Calculated properties

Crystal	Space group	System	Method	Remark	Result
CH3OH* dissociation into CH3* and OH* on Ir(111) with 2.9 preadsorbed PF3 per nm²	-	periodic surface cell of 1.03 square nanometres	optB88-vdW//rev-vdW-DF2	not checked against measurements	reaction energy (each species adsorbed separately) -0.02 eV
loss of Cl⁻ from MoCl4(OH) on gas-phase electron attachment to leave neutral MoCl3(OH)	-	-	CCSD(T)//ωB97X-D3(BJ)	not checked against measurements; some of this molecule's thresholds have a large triples correction	thermochemical threshold energy at 0 K -1.30 eV
gaseous TaCl5(NCMe)	-	name: (acetonitrile)pentachlorotantalum	G0W0@ωB97X-D3(BJ)//ωB97X-D3(BJ)	not checked against measurements	binding energy of occupied level 7 (counted from the highest, with levels of like energy grouped) 13.5 eV; binding energy of occupied level 8 (counted from the highest, with levels of like energy grouped) 14.0 eV; binding energy of occupied level 9 (counted from the highest, with levels of like energy grouped) 14.5 eV; binding energy of occupied level 10 (counted from the highest, with levels of like energy grouped) 17.0 eV; binding energy of occupied level 11 (counted from the highest, with levels of like energy grouped) 17.5 eV; binding energy of occupied level 12 (counted from the highest, with levels of like energy grouped) 18.9 eV
As3≡Ga• dangling bond near the Al2O3/In0.5Ga0.5As(110) interface	-	1.2 Å into the In0.5Ga0.5As from interface 1, the upper (110) face of In0.5Ga0.5As against Al2O3, total charge 0, reaction: Ga-H + H2O → Ga-OH + H2	r²SCAN+rVV10 + transition-state theory with a kT/h prefactor	one path at one site in one model; not checked against measurements	log10 of the zero-point-corrected forward rate per second (at 125 °C) 3.6; log10 of the zero-point-corrected forward rate per second (at 400 °C) 7.6
polar orthorhombic HfO2 (space group Pca2_1) with 3.12% of the cations replaced by Sr and 6.25% by Ta	-	cell and ions relaxed to zero stress, single Hf29Ta2SrO64 SQS cell	r²SCAN+rVV10	-	density 10.367 g/cm³; effective polar phonon frequency 305 cm-1
H-covered Si(111)	-	reaction SnH4(g) + H* → SnH3* + H2(g) (exchange with a surface group; the molecule's Sn atom gives one of its own H atoms to the leaving group, and takes the surface's) at a surface Si atom, 1.15 nm² cell	r²SCAN+rVV10	-	zero-point correction to the activation barrier (from the adsorbed state) -0.10 eV; zero-point correction to the transition-state energy (relative to the separated reactants) -0.08 eV; zero-point correction to the adsorption energy before reaction 0.02 eV; zero-point correction to the reaction energy (from the separated reactants to the separated products) -0.09 eV
dissociation step N2H4(ad) → 2 NH2(ad) on Mo(321) initially covered with 1.8 × 10¹⁴ acac per cm²	-	1.67 nm² cell, acac: acetylacetonate	RPBE//rev-vdW-DF2	the layer has a lower arrangement that the search missed; the clean surface's cell may differ in width	energy of the transition state less that on the clean surface, both relative to the gas 0.29 eV
α-quartz SiO2	P3221	magnesium at the silicon position adjacent to nitrogen at the oxygen position, ground-state structure at each charge state q	HSE06	not checked against measurements	relaxation volume (charge +2, Fermi level at the valence band top) 9.0 Å³; relaxation volume (charge +2, Fermi level at the conduction band bottom) 42.7 Å³
non-centrosymmetric orthorhombic Pca21 ZrO2 co-substituted with N on 1.56% of the anion positions and F on 1.56% of the anion positions	-	stress-free Zr32O62NF supercell, uniform polarization switching through the Pbcm phase, oxygen passing through the cation planes	PBEsol	the same calculation in r2SCAN+rVV10 missed its lab check; real films switch at far lower fields	intrinsic coercive field from the path's steepest slope (forward) 14.7 MV/cm; intrinsic coercive field from the path's steepest slope (backward) 14.7 MV/cm
interstitial-type O defect near the boundary of non-crystalline Al2O3 on non-crystalline InGaZnO4	-	4.1 Å into the amorphous InGaZnO4 from interface 2, bonded to 1 Ga + 1 O + 1 Zn at charge 0, bonded to 1 Al + 2 In + 1 Zn at charge -2, Fermi level at the VBM of amorphous InGaZnO4, against O2 molecules	HSE06	one site in one model; not checked against measurements	formation energy (charge 0) 1.13 eV
amorphous indium gallium oxide with an atomic In:Ga ratio of 3:1	-	O atom (bonded to 3 In and 1 Ga; 3.87 Å from the defect) at interstitial H (charge -1; as a hydroxyl; nearest metals In at 2.6 Å, In at 2.6 Å, In at 2.9 Å, In at 3.2 Å and In at 3.5 Å)	LAK on r²SCAN geometries	such values missed their lab check; a learned potential made the glass; metals trap two of the electrons, and in HSE06 such forms are almost never as stable as charge +1	quadrupole coupling C_Q of ¹⁷O 2.36 MHz
OsAl	Pm-3m	iron at the osmium position	RPBE on r²SCAN geometries	not checked against measurements	solution energy (against bulk Fe and bulk Os) 0.27 eV
all-amorphous ZrO2-on-Al2O3 stack	-	O atom (bonded to 3 Zr at 2.01 to 2.17 Å; 2.4 Å from the defect's centre; 1.5 Å into the amorphous ZrO2 from the interface) at an O vacancy (charge -1; spin moment 1 μB; 0.1 Å into the amorphous Al2O3 from the interface) in a stack	HSE06 ΔSCF	atoms' shifts narrowly missed their lab check; one small model of the interface; the mean of any spin-split line	core-level O 1s binding-energy shift (relative to the mean line inside the amorphous ZrO2 without the defect) -0.61 eV
amorphous indium gallium zinc oxide with an atomic ratio of In:Ga:Zn = 1:2:1	-	O atom (bonded to 2 Ga and 1 Zn; to 3 Ga and 1 Zn without the defect; 2.26 Å from the defect) at an O vacancy (charge +2; the missing O was bonded to 1 In, 2 Ga and 1 Zn; nearest metals In at 2.2 Å, Ga at 2.3 Å, Ga at 2.3 Å, Zn at 2.4 Å and Ga at 3.2 Å)	HSE06 on r²SCAN geometries	such values missed their lab check; a learned potential made the glass; includes a lasting rearrangement of the glass	quadrupole coupling C_Q of ¹⁷O 5.55 MHz
amorphous gallium zinc oxide with an atomic Ga:Zn ratio of 1:1	-	O atom (bonded to 2 Ga and 1 Zn; 2.86 Å from the defect) at an O vacancy (charge 0; the missing O was bonded to 2 Ga and 1 Zn; nearest metals Ga at 1.4 Å, Zn at 1.8 Å, Ga at 2.0 Å, Zn at 3.1 Å and Zn at 3.2 Å)	HSE06 on r²SCAN geometries	such values missed their lab check; a learned potential made the glass	quadrupole coupling C_Q of ¹⁷O 4.25 MHz
gaseous Y2(OtBu)2(C5H5)4	-	derived from a hypothetical crystal (space group P21/c, 2 formula units per primitive cell) with the packing of the Er analogue	rev-vdW-DF2	-	dipole moment 0.00 D; lowest harmonic wavenumber 40 cm-1; mean Y-O bond length 2.282 Å; mean Y-C bond length 2.690 Å; mean bridged Y-Y distance 3.528 Å
Pd segregated at the Σ9 (114)[1-10] symmetric tilt grain boundary in fcc Cu	-	one impurity atom per 1.08 nm²	PBEsol	only its sign in r2SCAN was checked against measurements	Rice-Wang change in the work of separation per solute atom (negative if embrittling) (solute at its most stable site on either fracture surface) 0.09 eV
hydroxylated rutile-phase SnO2(110) with 4.7 on-top OH and 4.7 bridging OH per square nanometre	-	N atom (in H3N2; bonded to H and N, and to Sn of the surface; accepting 2 H bonds from O) of the adsorbed product of the step OH* + N2H4 → NHNH2* + H2O, adsorbed at a surface density of 0.78 × 10¹⁴ per cm²	r²SCAN on r²SCAN+rVV10 geometries	the product may have lower forms	Bader charge of N (ground state) -0.88 e; Bader charge of N (with the core hole, counting its charge) -0.90 e; adsorbate's gain of Bader electrons with the core hole (which overstates the charge transfer) 0.37
monoclinic ZrO2	-	carbon at the oxygen position adjacent to hafnium at the zirconium position, charge +1, spin 1/2, on the O site with 3 Zr at a mean 2.09 Å, about C1 symmetry, nucleus: Hf with 6 O at 2.08 to 2.27 Å and 1 C at 2.22 Å, part of the defect, 2.22 Å from the atom with the most spin	r²SCAN on HSE06 geometries	-	net spin on the atom (in its Voronoi cell) 0.014 electrons
α-Al2O3	R-3c	carbon at the aluminum position adjacent to yttrium at the aluminum position, charge state +1	r2SCAN	-	Bader charge of O (mean over 2 atoms 2.9 Å from the defect's centre) -1.62 e; Bader charge of Al (one atom 3.0 Å from the defect's centre) 2.51 e; Bader charge of O (one atom 3.1 Å from the defect's centre) -1.67 e; Bader charge of O (one atom 3.2 Å from the defect's centre) -1.64 e; Bader charge of O (one atom 3.5 Å from the defect's centre) -1.60 e; Bader charge of O (one atom 3.6 Å from the defect's centre) -1.67 e
LiRh3	Imm2	-	r2SCAN	not checked against measurements	Fermi surface area summed over both spins 46.9 Å⁻²; mean Fermi velocity 5.81 ×10⁵ m/s; density of states at the Fermi level 0.801 states/(eV atom)
FE Hf0.5Zr0.5O2(111) (Pca2_1) between (111)-oriented iridium plates with no voltage across them	-	6 cation planes thick, ordered alloy, fcc Ir strained to fit the film, abrupt single-domain model, polarization counted from cubic fluorite, with 1/2 H added for each outermost cation at its top interface, polarized toward the top interface	RPBE on r²SCAN+rVV10 geometries	not checked against measurements; includes any change in the interface's reconstruction	energy change from the stoichiometric interface (relative to H2 at 0 K, uncorrected) -0.15 eV per H added
zircon (ZrSiO4)	-	aluminum at the silicon position adjacent to a vacant oxygen site, charge 0, spin 1/2, about Cs symmetry, nucleus: Zr with 7 O at 2.07 to 2.25 Å, 3.69 Å from the atom with the most spin	PBEsol on HSE06 geometries	the isotropic part is numerically unsure by about 3 MHz; the isotropic part lacks core polarization	isotropic ⁹¹Zr hyperfine coupling a -40.6 MHz
OH⁻-induced splitting of Ge(SiH3)2F-SiH3 (SiGe model cluster) at its Ge–Si bond under aqueous conditions	-	associative pathway, 3 additional explicit waters, etchant concentration 1 mol/L	ωB97M-V/C-PCM//B3LYP-D4	this method missed its lab check; ωB97M-V's barriers for Ge and SiGe are far above those from measured etch rates	Gibbs energy barrier at 25 °C (largest rise from the reactants or any minimum reached first) 99.6 kJ/mol; log10 of the Eyring rate per bond in s⁻¹ (25 °C, 1 mol/L of etchant) -4.6
Ge dangling bond (backed by three O) with added OH near the interface of GeO2 on Ge(001)	-	d_int = 3.6 Å (in a-GeO2, from interface #2)	r2SCAN	one site in one model; a nearby site is lower; a lower state of another sort isn't counted; the site was built around H, so may be tight; a lower structure may be missing; not checked against measurements	binding energy (positive if bound) relative to a free OH radical (charge 0 before and after) 4.33 eV; binding energy (positive if bound) relative to a free OH radical (Fermi level at the VBM of Ge) 4.33 eV; binding energy (positive if bound) relative to a free OH radical (Fermi level at mid-gap of Ge) 4.33 eV; binding energy (positive if bound) relative to a free OH radical (Fermi level at the CBM of Ge) 4.33 eV
Al7BN8	Cm	calcium at the boron position, ordered alloy	r2SCAN	-	distance from the Ca atom to its nearest neighbour, N (charge 0) 2.23 Å; displacement of the Ca atom from the lattice site (charge 0) 0.13 Å; distance from the Ca atom to its nearest neighbour, N (charge -1) 2.24 Å; displacement of the Ca atom from the lattice site (charge -1) 0.19 Å
Hf	P63/mmc	vacancy-assisted antimony migration, substituting for Hf, as a complex with a vacant Hf site	PBEsol on r²SCAN geometries	not checked against measurements	migration barrier (within the (001) plane) 0.95 eV; upper bound on the migration barrier (in all three dimensions) 1.19 eV; top of the highest hop in which the guest moves (above the lowest guest-vacancy pair) 0.95 eV; solute-vacancy binding energy (positive if they attract) 0.23 eV
dissociation of adsorbed CH3CH2CH2 into adsorbed CH3CHCH2 and H on Si/Ti-terminated C54 TiSi2(131) (a < b < c setting)	-	-	RPBE//rev-vdW-DF2	-	activation barrier from the adsorbed reactant 0.68 eV
NbAs	I41md	suspended (100)-oriented film, 0.69 nm in thickness,, slab of 4 atomic layers, ordered O adlayer (2.4 atoms/nm²) on the top surface, 300 K, transport along [010]	RPBE on rescaled r²SCAN geometries	not checked against measurements; a slightly lower magnetic state may exist; for the clean film: a slightly lower magnetic state may exist	ratio to the clean film's ballistic conductance (along the same crystal direction) 0.624
amorphous Ga-Zn oxide (Ga:Zn = 1:5)	-	Ga atom (neighbours O at 1.76, 1.78 and 1.80 Å; nearest metal Zn at 3.00 Å; 2.09 Å from the defect) at an O vacancy (charge +2; the missing O was bonded to 2 Ga and 1 Zn; nearest metals Ga at 2.1 Å, Zn at 2.6 Å, Zn at 3.0 Å, Ga at 3.3 Å and Zn at 3.4 Å)	r2SCAN	such values missed their lab check; a learned potential made the glass	quadrupole coupling C_Q of ⁷¹Ga 64.9 MHz; field-gradient asymmetry η 0.27
m-HfO2	-	silicon at the hafnium position adjacent to interstitial lithium, charge 0, spin 1/2, about C1 symmetry, nucleus: Hf with 7 O at 2.04 to 2.24 Å, 3.37 Å from the atom with the most spin	PBEsol on HSE06 geometries	this charge is never the stable one	net spin on the atom (in its Voronoi cell) 0.009 electrons
HfZrO4	Pc	lanthanum at the zirconium position adjacent to yttrium at the zirconium position, polar orthorhombic phase, Hf and Zr in alternate (001) planes, charge -1, spin 1/2, about C1 symmetry, nucleus: Hf with 7 O at 2.03 to 2.26 Å, 2.06 Å from the atom with the most spin	DD-PBE0 on HSE06 geometries	this charge is never the stable one; the isotropic part lacks core polarization	isotropic ¹⁷⁷Hf hyperfine coupling a -24.4 MHz; axial ¹⁷⁷Hf hyperfine coupling b (A∥ = a + 2b) -0.75 MHz